r2SCAN+U run on CoPtTeO6 (#102) finished: net magnetic moment μ = 0.00 Bohr magnetons per atom
r²SCAN run on Sc3Ir4Si4 (#71) finished: total DOS at the Fermi energy calculated with SOC = 0.37 per eV per atom, cohesive energy with SOC = 6.17 eV atom⁻¹
r²SCAN run on Sc4GaGeO (Cmcm) finished: ρλ along the worst axis = 56.4 ×10⁻¹⁶ Ω m², charge-current spin polarization Pj = 32 %
r²SCAN run on EuMgCd (#189) finished: net magnetic moment μ = 2.60 Bohr magnetons per atom
r²SCAN run on LaRhIn (#12) finished: plasma energy = 2.87 eV, rms electron group velocity at EF = 3.83 ×10⁵ m/s, resistivity–mean free path product (ρλ) = 24.2 ×10⁻¹⁶ Ω m², ħω_p,min = 2.28 eV, maximum plasma frequency = 3.17 eV, resistivity–mean free path product along the best axis = 20.1 ×10⁻¹⁶ Ω m²
r2SCAN+rVV10 run on RbNp2Cl6 (#2) finished: energy offset ΔE to the next same-spin valence band = 0.33 eV
r²SCAN run on YPd4In3 (#123) finished: electric field gradient Vzz at Y = -0.68 ×10²¹ V/m², asymmetry parameter of the electric field gradient at Y = 0.00, electric field gradient Vzz at Pd = 1.88 ×10²¹ V/m², asymmetry parameter of the electric field gradient at Pd = 0.64, magnitude of the Pd quadrupole coupling constant = 30.1 MHz, position of the highest-frequency peak in the palladium NQR spectrum = 8.44 MHz
r2SCAN+rVV10 shifted to the HSE06 gap run on K2AtF (#129) finished: direct optical absorption onset E_onset at 1 μm⁻¹ = 4.54 eV, calculated blueshift of the absorption onset from the bandgap = 0.03 eV, direct optical absorption onset E_onset at 10 μm⁻¹ = 5.02 eV, linear absorption coefficient (direct transitions, 589 nm) = 0.00 per μm, theoretical maximum power conversion efficiency of a 0.5 μm thick solar cell from direct absorption = 0.0 %
r²SCAN run on Ba4Pt3Zn (#25) finished: bulk modulus B = 36 GPa
HSE run on CaP15 (#2) finished: calculated band gap = 0.00 eV
r²SCAN run on Ag3PtRh3O8 (#12) finished: effective electron mass in the b direction = 0.50 m_e, me* (⊥ ab) = 0.59 m_e, electron effective mass along the a axis = 1.4 m_e
r2SCAN+rVV10 run on K3SeF (#221) finished: energy spacing of the two uppermost valence bands = 0.00 eV